Computed values

- Mn4AuC2As in P-6m2: r²SCAN volume 11.8 Å³ per atom